Computed values

We ran vdW-DF on ilmenite cadmium metastannate and found that its volume per atom is 14 Å³ per atom.
When the (1 0 0) ordered GaAs0.8Sb0.2 surface (Imm2, No. 44) (film thickness 6.1 Å) is calculated with GGA-PBE, the ionisation energy is 4.8 eV.
When Al4NiTi (Amm2, No. 38) is calculated with PET-OMat-S (machine-learned potential), the bulk modulus is 111 GPa.
We ran GGA-PBEsol on Mg substituting for In in InGaTe2 (R-3m) (1 in 7) and found that its substitutional energy is -0.9 eV.
We ran LDA on the (010) surface of ZrHf3O8 (Cmmm) (6.9 Å film) and found that its conduction band minimum below the vacuum level is 4.0 eV.
We ran GGA-PBEsol on the (0 1 0) ZnPbS2 surface (Cm, No. 8) (film thickness 3.8 Å) (remark: doubtful: the cells may differ in a second way, such as a distortion that only some of them made, so their differences needn't come from the stated change) and found that its ionisation energy is 5.6 eV.
When a Se_P center in Ga2NP (P3m1, No. 156) (site fraction 1/9) is calculated with r²SCAN (remark: doubtful), the near-Fermi-level density of states (DOS, window half-width ≈ 0.4 eV) is 0.066 states/eV per atom.
When CsCl-type HgLi (Pm-3m, No. 221) is calculated with r²SCAN, the near-Fermi-level density of states (DOS, window half-width ≈ 0.4 eV) is 0.306 states/eV per atom.
We ran rSCAN on a S_N center (site 1 of 3) in Hf3CN2 (P2/m, No. 10) (site fraction 1/8) and found that its near-Fermi-level density of states (DOS, window half-width ≈ 0.4 eV) is 0.257 states/eV per atom.
When a neutral Ga_Se center in a sheet of gallium selenide (36 atoms per supercell) is calculated with r²SCAN, the M_tot per cell is 1 Bohr magnetons and the largest local magnetic moment (spin contribution) is 0.171 Bohr magnetons.
We ran rSCAN on the (1 1 0) facet of cubic diamond (carbon) (16.4 Å film with H-terminated surfaces) and found that its ionisation energy is 3.1 eV.
We ran GGA-PBEsol on the (0 1 0) CoIn2Na3O6 surface (C2/m, No. 12) (film thickness 4.7 Å) and found that its ionisation energy is 3.5 eV.